DFT results

monoclinic ZrO2 (space group P21/c), C on O's site next to Ge on Zr's site, charge +2, on the O site with 3 Zr at 2.05 to 2.16 Å, atom: Ge with 3 O at 1.90 to 2.27 Å and 1 C at 1.94 Å, part of the defect | r2SCAN ΔSCF (remark: such values missed their lab check) | Ge 2p core-level shift with respect to Ge_Zr in the 0 charge state -0.85 eV | Ge 2p BE shift due to initial-state effects, relative to the Ge-on-Zr defect at q = 0 -0.44 eV | final-state contribution to the Ge 2p core-level shift relative to Ge on the Zr site in charge state 0 -0.41 eV
SiOCl⁻(g) → SiO⁻(g) + Cl(g) | ωB97M-V//ωB97X-D3(BJ) (remark: not checked against measurements) | dissociation energy at 0 K 4.98 eV
an isolated pair of neutral Be and W atoms, lowest electronic state found, head-on collision, by centre-of-mass energy | scalar-relativistic PBE0 (remark: not checked against measurements) | minimum approach distance at an energy of 300 eV 0.579 angstrom | minimum approach distance at an energy of 1000 eV 0.3863 angstrom | minimum approach distance at an energy of 3000 eV 0.2471 angstrom
InGaZnO4 (space group P2/m), Zn on In's site, Ga and Zn ordered in rows, charge 0, spin 1/2, on the In site with 6 O at a mean 2.19 Å, about C2h symmetry, nucleus: In with 6 O at 2.16 to 2.23 Å, 2.18 Å from the atom with the most spin, mean of 2 alike | HSE06 hybrid DFT | e²Qq/h of ¹¹⁵In 187 MHz | η 0.57 | integrated spin magnetization in the atom's Voronoi volume -0.004 electrons | local s-channel spin population (PAW-sphere projection) -0.003 electrons | PAW-sphere p spin population of the atom -0.002 electrons | d-orbital spin population in the atom's PAW sphere -0.001 electrons
bis(N,N'-diisopropylacetamidinato)cobalt adsorbed on α-cristobalite SiO2(101) with 4.9 single silanols per nm², coverage 0.61 per nm², intact | r2SCAN+rVV10 | min. d(H···N), H-bond with surface O-H as the donor 1.75 angstrom | largest Co-N bond length change, adsorbed minus free molecule 0.030 angstrom | largest C-N bond length change, adsorbed minus free molecule 0.026 angstrom
clean W(110), reaction AlMe3 → AlMe2* + Me* (dissociative adsorption), 1.13 nm² cell | rev-vdW-DF2//r2SCAN+rVV10 (remark: not checked against measurements) | binding energy before reaction (negative if bound) -1.84 eV | overall reaction energy, from the separated reactants to the product -2.48 eV
3C-silicon carbide, aluminum replacing carbon, charge +3, 2 unpaired electrons, Al relaxed off the site, like an interstitial beside a vacancy | DFT (PBEsol) (remark: its small supercell probably lowers the symmetry; from a small supercell, whose images affect the defect strongly) | Al–C distance for the 3 nearest C atoms among the neighbors of Al and of its initial site 2.07 angstrom | Al–C bond-stretching force constant k (3 closest C among the neighbours of Al and of its original site) 4.7 eV/Å² | Al–Si distance for the 3 nearest Si atoms among the neighbors of Al and of its initial site 2.28 angstrom | Al–Si bond-stretching force constant k (3 closest Si among the neighbours of Al and of its original site) 10.4 eV/Å² | aluminum–silicon separation for the 4th closest Si in the combined coordination environment of Al and its unrelaxed site 3.45 angstrom | radial force constant for the 4th shortest Al–Si contact (counting Si atoms neighbouring Al or its unrelaxed site) 0.2 eV/Å²
Ni–La pair (neutral atoms, isolated), lowest electronic state found | scalar-relativistic r2SCAN | energy of the second-lowest electron configuration found relative to the lowest at r = 0.45 Å 0.39 eV | energy of the second-lowest electron configuration found relative to the lowest at r = 0.5 Å 0.81 eV | energy of the second-lowest electron configuration found relative to the lowest at r = 0.6 Å 0.39 eV | energy of the second-lowest electron configuration found relative to the lowest at r = 0.7 Å 0.32 eV | energy of the second-lowest electron configuration found relative to the lowest at r = 0.8 Å 0.43 eV | energy of the second-lowest electron configuration found relative to the lowest at r = 0.9 Å 0.26 eV
dissociation of BFCl⁻ into BF and Cl⁻ in the gas phase | ωB97M-V//ωB97X-D3(BJ) (remark: not checked against measurements) | dissociation energy at 0 K 0.63 eV
palladium (111) surface, bare before adsorption, with 5.1 × 10¹⁴ H atoms/cm² adsorbed, removal of one surface atom as Pd(g), 0.79 nm² cell | rev-vdW-DF2//r2SCAN+rVV10 (remark: not checked against measurements; an upper bound; its electronic state is in doubt; r2SCAN+rVV10's magnetism here may be an artefact) | removal energy at the easiest site found, with any ligands taken from the surface 5.02 eV
gas-phase dissociative electron attachment e⁻ + GeMe3(SiH3) → GeMe2(SiH3) + CH3⁻ | CCSD(T)//ωB97X-D3(BJ) (remark: not checked against measurements) | thermochemical reaction threshold ΔE(0 K) 3.27 eV
decomposition of surface-bound Mo(CH2CHCHCH2)2 to surface-bound Mo(CH2CHCHCH2)(CH2CHCCH2) and hydrogen adatom on Mo(110) | RPBE//rev-vdW-DF2 (remark: the barrier may be far too high, as the path may not begin at the reactant's lowest pose) | forward activation barrier from the adsorbed reactant 0.85 eV
sinoite (disilicon dinitride oxide), hydrogen-boron pair (H_i–B_Si), in its lowest form at each charge | DD-r2SCAN (remark: not checked against measurements) | relaxation volume in charge state +1 with the Fermi level at the valence band maximum -12.0 Å^3 | relaxation volume of the defect with charge +1, electron chemical potential at the CBM -1.8 Å^3
fragmentation of an isolated RuCl(OH) molecule into RuCl⁻ and OH upon electron attachment | ωB97M-V//ωB97X-D3(BJ) (remark: not checked against measurements) | thermochemical reaction threshold ΔE(0 K) 2.39 eV
hydrogenated amorphous silicon carbonitride (SiCN:H) with 39% H (modelled as Si36N22C28H54), reaction Si-N + CH3OH → Si-OCH3 + H-N of one molecule with one Si-N bond, at one 1.76 Å bond picked as typical, with the attacked Si bonded to 4 N, and the leaving N to 1 H and 2 Si at angles of 112° and 113° to the bond | rev-vdW-DF2 on r2SCAN+rVV10 geometries (remark: not checked against measurements; the glass is a bond-switching model) | E(pre-reaction complex) − E(empty glass) − E(free molecule) -0.62 eV
hexagonal Zr5ZnSb3 (space group P63/mcm), r2SCAN structure | r2SCAN meta-GGA | ballistic conductance per unit area across the (0001) plane 0.270 ×10¹⁵ S/m² | ballistic conductance per unit area across the (10-10) plane 0.245 ×10¹⁵ S/m² | ballistic conductance per unit area across the (11-20) plane 0.247 ×10¹⁵ S/m² | ballistic conductance per unit area across the (10-11) plane 0.278 ×10¹⁵ S/m²
amorphous indium-zinc oxide (2:1 In:Zn), O atom (bonded to 3 In; 3.50 Å from the defect) at interstitial H (charge -1; as a hydroxyl; nearest metals Zn at 2.6 Å, In at 2.7 Å, In at 2.8 Å, Zn at 2.9 Å and In at 3.1 Å) | r2SCAN meta-GGA (remark: such values missed their lab check; a learned potential made the glass; it may ionize in a larger cell; metals trap two of the electrons, and in HSE06 such forms are almost never as stable as charge +1) | oxygen-17 quadrupolar coupling C_Q 3.37 MHz | quadrupole asymmetry parameter η 0.87
Ir(CH2CHCH)(ads) → Ir(ads) + CH2CHCH(ads) on Ir(211) | harmonic transition-state theory on rev-vdW-DF2 (remark: this method missed its lab check on barriers) | log10 k_fwd (s⁻¹) at 200 °C 4.9 | log10 k_fwd (s⁻¹) at 300 °C 6.3 | log10 k_fwd (s⁻¹) at 400 °C 7.3 | log₁₀(k_−1/s⁻¹), reverse step, per site with θ = 1 for each reacting adsorbate, T = 300 °C 7.1
reaction acac* → CH3C(O)CC(CH3)O* + H* on Al/Rh-terminated RhAl(110), acac: acetylacetonate | optB88-vdW//rev-vdW-DF2 (remark: not checked against measurements) | reaction energy E_rxn, non-interacting separate adsorbates -0.14 eV
the intermediate in the aqueous cleavage of the Ti-O bond of Ti(OH)3-OTi(OH)3 (a cluster model of TiO2) by F⁻, 3 further explicit waters, etchant at 1 mol/L, a path on which the metal first binds the new group; at this point: with the bond whole and a new group other than water on the metal | B3LYP-D4/C-PCM | internuclear distance of the scissile Ti–O bond to the leaving group 1.775 angstrom | Ti–F distance to the incoming group 1.852 angstrom | ∠(new ligand–central atom–leaving group) 99 °
AlMe2(OiPr) adsorbed on β-Si3N4(0001) with 6.0 F and 6.0 NH per nm², coverage 0.67 per nm², reacted: split into AlC4H10OF (with F from the surface, on F) and CH3 (on Si), 1 Al-C bond opened | r2SCAN+rVV10 (remark: not checked against measurements; counts from the monomer, though the vapour can be largely dimers; other products may be lower) | reactive adsorption energy relative to the gas-phase molecule (negative = exothermic) -1.36 eV
orthorhombic Ba3Pb5 (space group Cmcm), r2SCAN structure, axes b < a < c | r2SCAN + Boltzmann transport with a constant mean free path (remark: this method missed its lab check; the bands' parts of the mean Hall coefficient nearly cancel, so unequal scattering could change even its sign) | initial slope dρ_H/dB of the ordinary Hall resistivity for B ∥ a at 295 K (negative if electron-like) 2.43 ×10⁻¹⁰ m³/C | ordinary low-field Hall coefficient RH for B ∥ b at 295 K (negative for electrons) 7.51 ×10⁻¹⁰ m³/C | low-field ordinary RH (295 K, H ∥ c) -4.33 ×10⁻¹⁰ m³/C | direction-averaged ordinary low-field Hall coefficient RH at 295 K (negative for electrons) 1.87 ×10⁻¹⁰ m³/C
one Co atom on substrate-free monolayer 1H-WSe2 with a W-centred vacancy including three of its first-shell Se atoms (cut from the top face) | RPBE on r2SCAN+rVV10 geometries (remark: the same calculation in r2SCAN+rVV10 missed its lab check) | E_sheet + E_free atom − E_sheet+atom at the most stable site 4.55 eV | transition-state energy relative to the isolated atom, for passage through the sheet -4.51 eV | energy at the most stable site relative to an adatom on the pristine sheet -3.25 eV | energy difference between the penetration transition state and an adatom on the pristine sheet, positive if the transition state is higher -3.21 eV
gaseous AsH⁺, doublet, cation of: arsenic monohydride | ωB97X-D3(BJ) | zero-point vibrational energy 0.140 eV | harmonic wavenumber (ωe) 2260 cm⁻¹